Simulation summary

r2SCAN meta-GGA predicts that SrCa₂TeO₆ [P2₁/c] has a number of electrons in occupied 5s states per Te atom of 0.7, a DOS-weighted average of E − E_VBM over occupied Te 5s states of -8.61 eV, a number of electrons in occupied 5p states per Te atom of 1.2, a DOS-weighted average of E − E_VBM over occupied Te 5p states of -4.70 eV, a number of electrons in occupied 2p states per O atom of 5.2 and a DOS-weighted average of E − E_VBM over occupied O 2p states of -1.81 eV. r2SCAN meta-GGA gives Zr3NiN [Cmcm] a number of electrons in occupied 4d states per Zr atom of 2.9, a normalized first moment of the occupied Zr 4d projected density of states about EF of -2.20 eV, a number of electrons in occupied 3d states per Ni atom of 8.8, a normalized first moment of the occupied Ni 3d projected density of states about EF of -2.34 eV, a number of electrons in occupied 2p states per N atom of 4.1 and a normalized first moment of the occupied N 2p projected density of states about EF of -4.77 eV. r²SCAN+rVV10 predicts that FrTl₂IF₂ [P2₁/m] has a number of electrons in occupied 6s states per Tl atom of 1.8, a DOS-weighted average of E − E_VBM over occupied Tl 6s states of -3.19 eV, a number of electrons in occupied 6p states per Tl atom of 0.7, a DOS-weighted average of E − E_VBM over occupied Tl 6p states of -2.72 eV, a number of electrons in occupied 5p states per I atom of 5.4 and a DOS-weighted average of E − E_VBM over occupied I 5p states of -0.86 eV. r2SCAN meta-GGA gives Gd₃NiSi₂ [Pnma] a number of electrons in occupied 3p states per Si atom of 3.2 and a normalized first moment of the occupied Si 3p projected density of states about EF of -2.00 eV. r2SCAN meta-GGA gives Pa₂Np₂S₇ [Cm] a number of electrons in occupied 6d states per Pa atom of 2.4, a number of electrons in occupied 5f states per Pa atom of 1.7, a DOS-weighted average of E − E_VBM over occupied Pa 5f states of -1.59 eV, a number of electrons in occupied 6d states per Np atom of 2.0, a number of electrons in occupied 5f states per Np atom of 4.2 and a DOS-weighted average of E − E_VBM over occupied Np 5f states of -0.78 eV. r²SCAN+rVV10 predicts that C₁₀H₁₂N₂OS₂ [P-1] has a number of electrons in occupied 2p states per C atom of 2.8, a DOS-weighted average of E − E_VBM over occupied C 2p states of -5.50 eV, a number of electrons in occupied 1s states per H atom of 0.6, a DOS-weighted average of E − E_VBM over occupied H 1s states of -6.17 eV, a number of electrons in occupied 2p states per O atom of 4.1 and a DOS-weighted average of E − E_VBM over occupied O 2p states of -5.16 eV. r²SCAN+rVV10 gives CsNaPaS₃ [P2₁/m] a number of electrons in occupied 5p states per Cs atom of 6.0, a DOS-weighted average of E − E_VBM over occupied Cs 5p states of -9.72 eV, a number of electrons in occupied 6d states per Pa atom of 2.4, a number of electrons in occupied 5f states per Pa atom of 1.8, a DOS-weighted average of E − E_VBM over occupied Pa 5f states of -1.29 eV and a number of electrons in occupied 3p states per S atom of 4.8. r2SCAN meta-GGA predicts that Th₂Cu [I4/mcm] has a number of electrons in occupied 6d states per Th atom of 3.0, a normalized first moment of the occupied Th 6d projected density of states about EF of -1.56 eV, a number of electrons in occupied 5f states per Th atom of 0.4, a normalized first moment of the occupied Th 5f projected density of states about EF of -1.05 eV, a number of electrons in occupied 3d states per Cu atom of 9.6 and a normalized first moment of the occupied Cu 3d projected density of states about EF of -3.43 eV.